Computed values

Formula  Space group  Functional  Result
orthorhombic Cu₂O₅Rb₃(010) surface  Cmcm  r2SCAN  ionisation energy 4.0 eV
tetragonal Al₂CdGeP₄  I4̄  r2SCAN  net magnetic moment μ 0.0 μ_B/atom